Computed values

ScAgGa [P63/mmc], (11-20) surface, 4.4 Å film
functional: GGA-PBEsol
calculated band gap: 0.00 eV

Ba2La4As3N2(101) [I4/mmm], film thickness 9.5 Å
functional: GGA-PBEsol
calculated band gap: 0.00 eV

NbMoCo4 [P-3m1]
functional: r²SCAN
calculated band gap: 0.00 eV

Sc5TiAs6(010) [C2/m], film thickness 17.0 Å
functional: HSE
calculated band gap: 0.00 eV

Mg3Hf2TiN6, slab model of the (100) surface, approximately 13 Å thick, indexed in the unit cell of the ordered structure
functional: HISS
calculated band gap: 2.53 eV

NbW2MoS8 [Pm]
functional: HSE06+D3(BJ)
calculated band gap: 0.00 eV

V3PtN(100) [C2/m], film thickness 13.2 Å
functional: HSE
calculated band gap: 0.00 eV

YRu2CP(100) [Cmcm], film thickness 5.6 Å
functional: optB88-vdW
calculated band gap: 0.00 eV

W4MoS6Te4 [Cm], sheet, 1 layer
functional: HSE06+D3(BJ)
calculated band gap: 1.84 eV

Na4GaI5 [C2/m], (100) surface, 13.1 Å film
functional: HSE
calculated band gap: 3.58 eV

NaLiTeF6 [P312]
functional: r²SCAN
calculated band gap: 3.92 eV

AsSb3P2 [Cm]
functional: r2SCAN-L
calculated band gap: 0.33 eV